First-principles data

- GaSc3N in Pm-3m: PET-OMAD-S (machine-learned potential) polycrystalline P-wave velocity 7.120 km/s, speed of sound (shear waves, polycrystal) 4.332 km/s, Debye characteristic temperature from elastic data 561.9 K
- BaCaMg6La4 in I4/mmm: PBEsol polycrystalline P-wave velocity 3.741 km/s, speed of sound (shear waves, polycrystal) 2.177 km/s, Debye characteristic temperature from elastic data 228.0 K
- InZnNb4Hf4 in Cmmm: HSE06 polycrystalline P-wave velocity 4.349 km/s, speed of sound (shear waves, polycrystal) 2.278 km/s, Debye characteristic temperature from elastic data 280.8 K
- AlGa4P4As in Imm2: PBEsol polycrystalline P-wave velocity 6.040 km/s, speed of sound (shear waves, polycrystal) 3.489 km/s, Debye characteristic temperature from elastic data 420.2 K
- Ga2Al2In3SbAs6 in Cm: PBEsol polycrystalline P-wave velocity 4.474 km/s, speed of sound (shear waves, polycrystal) 2.496 km/s, Debye characteristic temperature from elastic data 280.4 K
- SiGe3N4 in Pm: PBEsol polycrystalline P-wave velocity 6.229 km/s, speed of sound (shear waves, polycrystal) 3.783 km/s, Debye characteristic temperature from elastic data 515.8 K
- W2ZrN3 in Cm: PBEsol polycrystalline P-wave velocity 6.797 km/s, speed of sound (shear waves, polycrystal) 3.881 km/s, Debye characteristic temperature from elastic data 584.2 K
- WMoAl2 in Pm: PBEsol polycrystalline P-wave velocity 5.807 km/s, speed of sound (shear waves, polycrystal) 3.064 km/s, Debye characteristic temperature from elastic data 413.8 K